Simulation summary

compound & space group & case & theory & remark & average electron effective mass [m_0] \\
\hline
HfZr2TiO8 & P2 & - & DFT-PBEsol & - & 0.82 \\
hexagonal Zn$_{4}$InGaO$_{7}$ & P6$_{3}$/mmc & (0001) plane strained biaxially by +2.4%, remaining dimensions unchanged & DFT-r2SCAN & - & 0.19 \\
orthorhombic lead(II) titanate & Amm2 & - & GLLB-SC & - & 1.00 \\
tetragonal Mg$_{2}$CdZnO$_{4}$ & P4/mmm & - & DFT-PBE & doubtful: the gap is so narrow that the bands may be inverted & 0.21 \\
monoclinic ordered Ge$_{0.1}$Si$_{0.9}$ & Cm & - & DFT (LDA) & - & 0.26 \\
rhombohedral ScInGa$_{2}$O$_{6}$ & R3 & - & DFT-PBEsol & - & 0.29 \\
rhombohedral HfSiC$_{2}$ & R3m & - & DFT-PBE & doubtful & 0.45 \\
tetragonal Sr$_{2}$HfSnO$_{6}$ & I4/m & - & DFT-r2SCAN & - & 0.39 \\
monoclinic caustic soda & P2$_{1}$/m & - & PW91 & - & 0.48 \\
orthorhombic CsInCl$_{2}$ & Cmcm & - & DFT-PBE & - & 0.88 \\
orthorhombic Ag$_{5}$PS$_{4}$ & Cmc2$_{1}$ & - & DFT-PBEsol & - & 0.25 \\
monoclinic CaCH$_{2}$O$_{3}$Cl & C2/m & (001) plane strained biaxially by +1% & DFT-PBEsol & doubtful & 4.24 \\